Simulation summary

[DFT (LDA)] R-type 2L-WS2 in a sliding-induced stacking transition from AbA BcB to AbA CaC, compressive normal stress of 8 GPa across the layers, letters run bottom to top, capital letters denote anions (remark: not checked against measurements): lattice const. (fixed to the 1L value) = 3.131 Å, change in the electrostatic potential discontinuity, top-side minus bottom-side vacuum = 345.7 mV, switchable 2D polarisation (half the magnitude of the change in vertical dipole per unit area) = 1.531 pC/m, interlayer slip barrier = 66.80 meV per unit cell, activation energy per unit area for layer sliding = 7.868 meV Å⁻², τ_max for interlayer sliding = 2180 MPa
[DFT (LDA)] 4-layer stack of BN in Ab Ca Bc Cb stacking, stacking listed bottom to top, anions in uppercase (remark: not checked against measurements): lattice const. (fixed to the 1L value) = 2.489 Å, dipole potential step (upper vacuum relative to lower vacuum) = -298.7 mV, out-of-plane polarization P_2D (positive upward) = -2.645 pC/m
[DFT (LDA)] 5-layer stack of MoS2 in AbA BcB AbA BcB CaC stacking, stacking listed bottom to top, anions in uppercase (remark: not checked against measurements): lattice const. (fixed to the 1L value) = 3.120 Å, dipole potential step (upper vacuum relative to lower vacuum) = -168.1 mV, out-of-plane polarization P_2D (positive upward) = -1.488 pC/m
[DFT (LDA)] 5-layer stack of WSe2 in AbA BcB CaC AcA CbC stacking, stacking listed bottom to top, anions in uppercase (remark: not checked against measurements): lattice const. (fixed to the 1L value) = 3.252 Å, dipole potential step (upper vacuum relative to lower vacuum) = -198.4 mV, out-of-plane polarization P_2D (positive upward) = -1.757 pC/m